Relaxed structures from a DFT study of one Pt atom on free-standing pristine monolayer 1H-WSe2, at 2% biaxial tension

They can include metastable forms and reference structures, such as a clean host or a free molecule. Learned potentials proposed many of the starting structures, and made any amorphous part.

A slab (PtSe54W27), relaxed in r2SCAN+rVV10:
82
Lattice="15.1432 8.743 0 -15.1432 8.743 0 0 0 17" pbc="T T F"
Se -6.731 9.713 6.249
Se -3.365 9.715 6.249
Se 3.362 9.715 6.249
Se 6.729 9.712 6.249
Se -5.05 12.63 6.249
Se 5.048 12.63 6.249
Se -6.727 3.889 6.259
Se -3.361 3.883 6.289
Se 3.358 3.882 6.289
Se 6.724 3.889 6.259
Se -11.786 6.804 6.271
Se -8.419 6.802 6.256
Se -5.049 6.794 6.259
Se -1.683 6.792 6.271
Se 1.681 6.792 6.271
Se 5.046 6.794 6.259
Se 8.416 6.802 6.257
Se 11.784 6.804 6.271
Se -10.103 9.718 6.271
Se -0.001 9.709 6.257
Se 10.101 9.718 6.271
Se -1.678 12.632 6.259
Se 1.676 12.632 6.259
Se -0.001 15.55 6.289
Se -1.652 0.99 6.368
Se 1.65 0.99 6.368
Se -0.001 3.849 6.368
W -5.053 4.859 7.916
W -1.71 4.879 7.944
W 1.707 4.879 7.945
W 5.05 4.859 7.916
W 8.413 4.856 7.896
W -10.092 7.769 7.911
W -6.732 7.772 7.896
W -3.372 7.781 7.899
W -0.001 7.776 7.911
W 3.369 7.78 7.9
W 6.729 7.772 7.896
W 10.09 7.769 7.911
W -11.747 10.696 7.944
W -8.403 10.686 7.899
W -5.049 10.686 7.89
W -1.685 10.685 7.896
W 1.682 10.685 7.897
W 5.047 10.686 7.89
W 8.401 10.685 7.899
W 11.744 10.697 7.944
W -3.372 13.591 7.9
W -0.001 13.596 7.916
W 3.37 13.591 7.899
W 6.728 13.6 7.896
W -1.69 16.481 7.944
W 1.688 16.481 7.944
W -0.001 1.943 8.042
Se -8.406 6.795 9.543
Se -5.055 6.81 9.545
Se 5.052 6.81 9.546
Se 8.404 6.795 9.543
Se -6.722 9.714 9.539
Se -3.371 9.723 9.539
Se -0.001 9.723 9.544
Se 3.369 9.723 9.539
Se 6.72 9.714 9.539
Se -8.402 12.628 9.546
Se -5.054 12.621 9.539
Se -1.69 12.619 9.546
Se 1.688 12.619 9.546
Se 5.052 12.62 9.539
Se 8.4 12.628 9.545
Se -3.388 3.897 9.582
Se 3.385 3.897 9.582
Se -1.702 6.841 9.561
Se 1.699 6.84 9.561
Se -10.052 9.709 9.561
Se 10.05 9.709 9.561
Se -3.392 15.508 9.561
Se -0.001 15.519 9.582
Se 3.39 15.508 9.561
Se -0.002 4.088 9.665
Se -13.286 9.613 9.664
Se 13.286 9.615 9.662
Pt 0.002 1.946 10.751

A slab (PtSe54W27), relaxed in r2SCAN+rVV10:
82
Lattice="15.1432 8.743 0 -15.1432 8.743 0 0 0 17" pbc="T T F"
Se -1.689 0.99 5.799
Se 1.687 0.99 5.799
Se -6.732 3.886 5.818
Se -3.369 3.893 5.816
Se -0.001 3.888 5.821
Se 3.366 3.892 5.816
Se 6.73 3.886 5.817
Se -11.761 6.796 5.799
Se -8.408 6.799 5.816
Se -5.049 6.801 5.82
Se -1.683 6.8 5.818
Se 1.682 6.8 5.818
Se 5.047 6.8 5.82
Se 8.406 6.8 5.816
Se 11.759 6.797 5.799
Se -10.095 9.716 5.818
Se -6.731 9.715 5.818
Se -3.37 9.71 5.817
Se -0.001 9.712 5.819
Se 3.368 9.71 5.817
Se 6.729 9.715 5.818
Se 10.093 9.716 5.818
Se -5.05 12.629 5.821
Se -1.696 12.616 5.8
Se 1.694 12.616 5.8
Se 5.048 12.628 5.821
Se -0.001 15.543 5.836
W -13.419 7.796 7.437
W 13.417 7.797 7.438
W 0 13.552 7.439
W -3.362 1.949 7.456
W -0.001 1.936 7.456
W 3.36 1.949 7.456
W -8.412 4.859 7.461
W -5.05 4.857 7.462
W -1.686 4.859 7.461
W 1.684 4.859 7.461
W 5.049 4.857 7.462
W 8.41 4.859 7.461
W -10.094 7.765 7.456
W -6.731 7.774 7.462
W -3.365 7.771 7.462
W -0.001 7.769 7.461
W 3.363 7.77 7.462
W 6.729 7.773 7.462
W 10.092 7.766 7.456
W -8.412 10.688 7.461
W -5.049 10.684 7.461
W -1.69 10.687 7.457
W 1.689 10.687 7.457
W 5.047 10.683 7.462
W 8.41 10.688 7.461
W -3.359 13.605 7.456
W 3.358 13.604 7.457
Se -0.001 15.545 9.003
Se -6.732 3.886 9.106
Se -3.367 3.887 9.104
Se -0.001 3.881 9.1
Se 3.365 3.886 9.104
Se 6.731 3.885 9.106
Se -11.781 6.805 9.102
Se -8.414 6.801 9.105
Se -5.049 6.801 9.105
Se -1.683 6.8 9.106
Se 1.681 6.799 9.106
Se 5.047 6.8 9.105
Se 8.412 6.801 9.104
Se 11.778 6.805 9.102
Se -13.459 9.712 9.102
Se -10.099 9.714 9.098
Se -6.732 9.716 9.105
Se -3.366 9.714 9.105
Se -0.001 9.717 9.098
Se 3.364 9.714 9.105
Se 6.73 9.716 9.106
Se 10.097 9.714 9.097
Se 13.456 9.712 9.102
Se -5.044 12.632 9.1
Se -1.679 12.628 9.102
Se 1.678 12.628 9.103
Se 5.042 12.632 9.1
Pt 0.002 15.551 11.201

A slab (PtSe54W27), relaxed in r2SCAN+rVV10:
82
Lattice="15.1432 8.743 0 -15.1432 8.743 0 0 0 17" pbc="T T F"
Se -1.692 0.976 6.111
Se 1.688 0.975 6.11
Se -6.737 3.889 6.086
Se -3.374 3.894 6.082
Se -0.001 3.88 6.093
Se 3.37 3.894 6.082
Se 6.734 3.889 6.085
Se -11.785 6.803 6.094
Se -8.419 6.803 6.088
Se -5.053 6.803 6.084
Se -1.685 6.795 6.088
Se 1.682 6.795 6.087
Se 5.05 6.803 6.084
Se 8.416 6.804 6.088
Se 11.782 6.803 6.093
Se -10.086 9.716 6.081
Se -6.727 9.716 6.084
Se -3.367 9.71 6.084
Se -0.001 9.708 6.085
Se 3.365 9.71 6.084
Se 6.724 9.716 6.084
Se 10.083 9.716 6.082
Se -5.044 12.631 6.088
Se -1.688 12.619 6.082
Se 1.686 12.619 6.081
Se 5.041 12.631 6.088
Se -0.001 15.535 6.11
W -0.001 1.95 7.744
W -3.397 1.96 7.723
W 3.393 1.959 7.722
W -8.419 4.86 7.73
W -5.054 4.864 7.728
W -1.685 4.853 7.733
W 1.681 4.853 7.732
W 5.052 4.863 7.727
W 8.416 4.859 7.729
W -13.457 7.769 7.745
W -10.1 7.774 7.733
W -6.733 7.775 7.729
W -3.369 7.769 7.729
W -0.001 7.767 7.729
W 3.366 7.769 7.728
W 6.73 7.775 7.729
W 10.097 7.775 7.733
W 13.454 7.768 7.744
W -8.407 10.687 7.727
W -5.046 10.686 7.729
W -1.686 10.679 7.727
W 1.684 10.679 7.727
W 5.043 10.686 7.729
W 8.403 10.687 7.728
W -3.363 13.602 7.733
W -0.001 13.568 7.722
W 3.36 13.601 7.733
Se -1.69 0.975 9.404
Se 1.687 0.975 9.405
Se -6.737 3.889 9.371
Se -3.376 3.893 9.372
Se -0.001 3.887 9.384
Se 3.373 3.892 9.371
Se 6.734 3.889 9.37
Se -11.778 6.799 9.384
Se -8.416 6.802 9.373
Se -5.053 6.803 9.372
Se -1.685 6.798 9.373
Se 1.682 6.798 9.373
Se 5.05 6.802 9.372
Se 8.413 6.802 9.373
Se 11.776 6.799 9.384
Se -10.086 9.719 9.372
Se -6.728 9.717 9.372
Se -3.367 9.71 9.372
Se -0.001 9.709 9.37
Se 3.364 9.71 9.372
Se 6.725 9.716 9.372
Se 10.083 9.719 9.373
Se -5.047 12.629 9.373
Se -1.684 12.618 9.371
Se 1.682 12.618 9.372
Se 5.044 12.629 9.373
Se -0.001 15.537 9.406
Pt -0.008 0.01 10.919

A slab (PtSe54W27), relaxed in r2SCAN+rVV10:
82
Lattice="15.1432 8.743 0 -15.1432 8.743 0 0 0 17" pbc="T T F"
Se 6.696 3.869 6.633
Se -5.068 6.8 6.605
Se -1.686 6.806 6.63
Se 1.692 6.798 6.635
Se 5.054 6.783 6.621
Se -6.779 9.7 6.607
Se -3.387 9.704 6.585
Se 0.007 9.708 6.596
Se 3.396 9.704 6.603
Se 6.759 9.706 6.634
Se -5.098 12.591 6.598
Se -1.686 12.61 6.628
Se 5.055 12.625 6.646
Se 8.418 12.606 6.65
Se -3.474 15.471 6.553
Se -3.349 3.888 6.719
Se -0.007 3.913 6.716
Se 3.338 3.854 6.701
Se -8.442 6.79 6.652
Se 8.411 6.802 6.654
Se -10.159 9.701 6.704
Se 10.159 9.726 6.73
Se 1.708 12.613 6.66
Se 3.352 15.541 6.722
Se 0.056 15.49 6.815
Se 1.586 0.958 6.973
Se 13.459 9.693 7
W -3.388 7.788 8.246
W -5.078 10.656 8.238
W -1.701 10.655 8.239
W -5.073 4.902 8.285
W -1.668 4.939 8.345
W 1.682 4.912 8.334
W 5.043 4.865 8.292
W -10.086 7.744 8.345
W 10.102 7.728 8.323
W -6.739 7.772 8.26
W 0 7.796 8.259
W 3.388 7.779 8.258
W 6.717 7.766 8.276
W 1.707 10.641 8.252
W -8.424 10.673 8.287
W 5.065 10.667 8.269
W 8.414 10.666 8.31
W -3.43 13.545 8.257
W 0.007 13.485 8.328
W -6.755 13.571 8.265
W 3.406 13.576 8.329
W 6.739 13.583 8.289
W -1.86 16.172 8.337
W 3.39 1.97 8.403
W -3.422 2.044 8.458
W -0.024 2.239 8.596
W 1.83 16.388 8.555
Pt 14.751 8.655 9.683
Se -8.365 6.78 9.938
Se -5.063 6.846 9.911
Se 5.047 6.809 9.923
Se 8.375 6.767 9.92
Se -1.702 6.906 9.926
Se 1.703 6.885 9.922
Se -6.733 9.702 9.907
Se -3.39 9.713 9.886
Se -0.005 9.719 9.894
Se 3.387 9.698 9.907
Se 6.722 9.694 9.931
Se -1.741 12.543 9.908
Se 1.731 12.511 9.934
Se -8.418 12.621 9.924
Se -5.095 12.565 9.9
Se 5.089 12.578 9.94
Se 8.412 12.627 9.935
Se 3.392 3.955 9.985
Se -3.429 4.071 9.99
Se -10.04 9.707 9.985
Se 10.051 9.689 9.995
Se -3.496 15.383 10.007
Se 0.028 4.187 10.108
Se 3.534 15.435 10.085
Se 1.85 1.07 10.207
Se 0.222 15.129 10.241
Se -1.835 1.637 10.447

A slab (PtSe54W27), relaxed in r2SCAN+rVV10:
82
Lattice="15.1432 8.743 0 -15.1432 8.743 0 0 0 17" pbc="T T F"
Se -1.629 1.194 6.832
Se 0.052 4.032 6.814
Se -3.331 4.065 6.768
Se -11.606 6.724 6.798
Se -8.334 6.748 6.845
Se 8.174 6.65 6.751
Se 1.693 6.86 6.841
Se -6.738 9.675 6.84
Se 3.401 9.717 6.846
Se -8.483 12.542 6.849
Se 1.768 12.603 6.832
Se -3.583 15.415 6.839
Se 3.357 3.89 6.858
Se -5.024 6.824 6.854
Se 4.985 6.778 6.853
Se -1.65 6.876 6.856
Se 10.183 9.613 6.925
Se -13.371 9.729 6.877
Se -10.072 9.656 6.858
Se -3.369 9.725 6.856
Se 6.764 9.678 6.853
Se 0.025 9.758 6.864
Se -5.13 12.559 6.855
Se -1.69 12.618 6.855
Se 5.123 12.586 6.865
Se 8.476 12.579 6.856
Se 0.174 15.447 6.918
W 0.113 2.191 8.5
W -3.327 2.301 8.5
W -8.33 4.819 8.5
W 5.019 4.831 8.5
W -5.006 4.884 8.5
W -1.648 4.939 8.5
W 1.693 4.94 8.5
W 9.703 7.451 8.5
W -13.152 7.679 8.5
W -10.006 7.692 8.5
W 6.666 7.72 8.5
W -6.704 7.759 8.5
W -3.347 7.8 8.5
W 0.033 7.824 8.5
W 3.354 7.792 8.5
W 12.031 8.475 8.5
W -8.415 10.618 8.5
W -5.091 10.642 8.5
W 5.094 10.643 8.5
W 8.443 10.638 8.5
W -11.73 10.682 8.5
W -1.688 10.702 8.5
W 1.747 10.698 8.5
W 0.063 13.437 8.5
W -6.847 13.528 8.5
W -3.437 13.481 8.5
W 3.449 13.58 8.5
Pt -0.633 17.068 8.5
Se 3.357 3.89 10.142
Se -5.024 6.824 10.146
Se 4.985 6.778 10.147
Se -1.65 6.876 10.144
Se 10.183 9.613 10.075
Se -13.371 9.729 10.123
Se -10.072 9.656 10.142
Se -3.369 9.725 10.143
Se 6.764 9.678 10.147
Se 0.025 9.758 10.136
Se -5.13 12.559 10.145
Se -1.69 12.618 10.144
Se 5.123 12.586 10.135
Se 8.476 12.579 10.144
Se 0.174 15.447 10.081
Se -1.629 1.195 10.168
Se 0.052 4.032 10.186
Se -3.331 4.065 10.232
Se -11.606 6.725 10.202
Se -8.334 6.748 10.154
Se 8.173 6.65 10.249
Se 11.559 6.672 10.161
Se 1.693 6.86 10.159
Se -6.738 9.675 10.16
Se 3.401 9.717 10.154
Se -8.483 12.542 10.151
Se 1.768 12.603 10.168

A slab (PtSe54W27), relaxed in r2SCAN+rVV10:
82
Lattice="15.1432 8.743 0 -15.1432 8.743 0 0 0 17" pbc="T T F"
Se -1.641 1.259 6.482
Se -3.355 4.155 6.473
Se 8.184 6.655 6.473
Se 10.166 9.672 6.543
Se -3.595 15.363 6.483
Se -6.698 3.888 6.593
Se 0.031 4.023 6.591
Se 1.684 6.844 6.641
Se 4.979 6.75 6.62
Se -5.04 6.883 6.62
Se -1.649 6.923 6.631
Se -6.768 9.69 6.641
Se 6.744 9.683 6.593
Se -8.503 12.536 6.631
Se -5.151 12.532 6.592
Se 3.32 3.825 6.669
Se -8.394 6.776 6.654
Se -10.144 9.659 6.682
Se 3.396 9.708 6.654
Se -3.336 9.782 6.668
Se 0.023 9.782 6.682
Se 5.091 12.603 6.671
Se -13.493 9.573 6.809
Se 1.745 12.621 6.782
Se -1.577 12.725 6.808
Se 3.402 15.492 6.782
Se 0.11 15.479 6.922
W 12.123 8.543 8.027
W -3.291 2.345 8.139
W 9.784 7.505 8.139
W -5.019 4.919 8.235
W -1.675 4.97 8.247
W 6.691 7.714 8.235
W 8.462 10.657 8.191
W -6.825 13.536 8.248
W 0.038 2.15 8.268
W -8.342 4.821 8.285
W 5.002 4.815 8.281
W 1.674 4.91 8.291
W -10.023 7.736 8.345
W -6.722 7.771 8.286
W -3.352 7.831 8.281
W 0.029 7.832 8.301
W 3.369 7.763 8.286
W -8.451 10.629 8.302
W 1.749 10.639 8.345
W 5.114 10.641 8.285
W -5.098 10.666 8.291
W -3.525 13.463 8.268
W -11.792 10.645 8.351
W -1.655 10.716 8.351
W 3.483 13.531 8.394
W 0.189 13.573 8.556
W 1.8 16.362 8.556
Pt -1.032 16.137 8.964
Se 10.257 9.62 9.687
Se -1.65 1.096 9.84
Se -3.457 15.451 9.841
Se 3.334 3.886 9.947
Se -3.345 4.049 9.94
Se -0.011 4.017 9.949
Se 8.281 6.699 9.941
Se -5.028 6.83 9.913
Se 1.695 6.834 9.945
Se 5.031 6.766 9.914
Se -1.669 6.876 9.923
Se -6.754 9.686 9.945
Se -3.382 9.739 9.947
Se 6.831 9.666 9.877
Se -8.473 12.578 9.923
Se -5.167 12.572 9.949
Se 8.504 12.565 9.877
Se 1.643 0.995 9.997
Se -8.323 6.747 9.954
Se -10.096 9.687 9.984
Se 0.023 9.727 9.984
Se 3.456 9.662 9.954
Se 5.193 12.544 9.971
Se -1.723 12.649 9.997
Se -11.536 6.711 10.065
Se 1.879 12.462 10.065
Se 0.572 15.211 10.527

A slab (PtSe54W27), relaxed in r2SCAN+rVV10:
82
Lattice="15.1432 8.743 0 -15.1432 8.743 0 0 0 17" pbc="T T F"
Se -8.402 6.801 6.249
Se -5.035 6.804 6.249
Se 1.692 6.804 6.249
Se 5.059 6.801 6.249
Se -6.721 9.718 6.249
Se 3.378 9.718 6.249
Se -6.719 3.883 6.259
Se -3.354 3.881 6.271
Se 0.01 3.881 6.271
Se 3.376 3.883 6.26
Se -11.774 6.807 6.271
Se -1.672 6.798 6.257
Se 8.43 6.807 6.271
Se -13.456 9.714 6.289
Se -10.09 9.72 6.26
Se -3.349 9.721 6.26
Se 0.006 9.721 6.26
Se 6.746 9.72 6.259
Se 10.112 9.714 6.289
Se -8.398 12.634 6.257
Se -5.031 12.636 6.271
Se -1.672 12.638 6.289
Se 1.687 12.636 6.271
Se 5.054 12.634 6.257
Se 13.471 9.682 6.368
Se -3.324 15.564 6.368
Se -0.021 15.564 6.369
W -3.381 1.969 7.944
W 0.036 1.969 7.944
W -8.402 4.861 7.897
W -5.042 4.87 7.9
W -1.672 4.865 7.911
W 1.699 4.87 7.9
W 5.058 4.861 7.897
W -13.418 7.786 7.944
W -10.074 7.774 7.9
W -6.72 7.774 7.891
W -3.355 7.774 7.897
W 0.012 7.774 7.897
W 3.376 7.774 7.891
W 6.73 7.774 7.9
W 10.074 7.786 7.944
W -11.764 10.691 7.916
W -8.401 10.688 7.897
W -5.043 10.68 7.9
W -1.672 10.685 7.916
W 1.699 10.68 7.9
W 5.058 10.688 7.897
W 8.42 10.691 7.916
W -6.724 13.601 7.911
W -3.361 13.57 7.945
W 0.018 13.569 7.944
W 3.38 13.601 7.911
W -1.672 16.518 8.042
Se -6.725 3.899 9.546
Se 3.381 3.899 9.546
Se -8.392 6.803 9.539
Se -5.042 6.812 9.539
Se -1.672 6.812 9.544
Se 1.698 6.811 9.539
Se 5.049 6.803 9.539
Se -10.073 9.717 9.546
Se -6.725 9.709 9.539
Se -3.36 9.708 9.546
Se 0.017 9.708 9.546
Se 3.381 9.709 9.539
Se 6.73 9.717 9.546
Se -8.41 12.627 9.544
Se 5.066 12.627 9.544
Se -3.372 3.93 9.561
Se 0.028 3.93 9.561
Se -11.723 6.798 9.561
Se 8.38 6.798 9.561
Se -13.43 9.729 9.583
Se 10.085 9.73 9.583
Se -5.063 12.596 9.561
Se -1.672 12.608 9.582
Se 1.72 12.596 9.561
Se -1.672 1.177 9.664
Se -3.529 15.446 9.664
Se 0.186 15.445 9.664
Pt -1.671 16.517 10.751

A slab (PtSe54W27), relaxed in r2SCAN+rVV10:
82
Lattice="15.1432 8.743 0 -15.1432 8.743 0 0 0 17" pbc="T T F"
Se -3.387 4.132 6.616
Se 8.261 6.656 6.63
Se -1.739 1.275 6.706
Se 3.341 3.812 6.736
Se 0.012 3.982 6.679
Se 5.019 6.738 6.708
Se -8.389 6.766 6.731
Se 1.697 6.809 6.705
Se -5.061 6.872 6.698
Se -1.662 6.893 6.696
Se -6.762 9.707 6.714
Se 0.035 9.747 6.727
Se 3.417 9.684 6.696
Se 6.785 9.657 6.707
Se -3.364 9.754 6.729
Se -8.472 12.543 6.728
Se -5.082 12.588 6.742
Se 5.102 12.573 6.74
Se 8.448 12.594 6.705
Se 3.458 15.449 6.746
Se 10.213 9.613 6.78
Se -10.136 9.653 6.759
Se -1.644 12.643 6.791
Se 1.737 12.606 6.793
Se -3.452 15.452 6.767
Se -13.501 9.617 6.88
Se -0.049 15.566 7.254
W -3.354 2.368 8.34
W -5.056 4.938 8.344
W -1.675 4.971 8.348
W 3.381 7.755 8.346
W 8.465 10.64 8.341
W -0.031 2.185 8.419
W 5.01 4.803 8.369
W 1.687 4.875 8.361
W 9.811 7.485 8.373
W -10.05 7.704 8.408
W 6.708 7.697 8.352
W -6.729 7.786 8.361
W -3.364 7.812 8.35
W 0.026 7.806 8.352
W 12.172 8.561 8.409
W -11.791 10.641 8.412
W -8.444 10.622 8.384
W 1.771 10.63 8.374
W 5.107 10.612 8.357
W -5.091 10.661 8.374
W -1.666 10.686 8.388
W -6.813 13.536 8.374
W -3.393 13.482 8.419
W 3.466 13.54 8.428
W 6.792 13.552 8.366
W 0.071 13.427 8.531
W 1.961 16.298 8.548
Pt -0.449 17.181 9.147
Se 10.203 9.619 9.917
Se 3.34 3.862 10.027
Se -8.338 6.749 10.021
Se 1.701 6.822 9.995
Se 5.016 6.755 9.999
Se -5.05 6.861 10.001
Se -1.665 6.892 9.997
Se -10.101 9.661 10.049
Se -6.752 9.691 10.03
Se -3.375 9.718 10.009
Se 0.043 9.71 10.011
Se 3.437 9.655 10.015
Se 6.797 9.656 9.99
Se 5.155 12.531 10.022
Se -8.475 12.556 10.022
Se -5.119 12.567 10.035
Se 8.469 12.582 9.994
Se -3.383 4.144 10.068
Se 0.005 4.062 10.056
Se 8.243 6.667 10.099
Se -13.451 9.663 10.119
Se 1.822 12.48 10.086
Se -1.713 12.554 10.088
Se -3.506 15.441 10.052
Se -1.806 1.394 10.205
Se 3.597 15.397 10.167
Se 0.353 15.17 10.384
